crystal  space group  functional  conduction-band effective mass [m_e]
MnPtSbO6  Pc  r²SCAN+U  1.50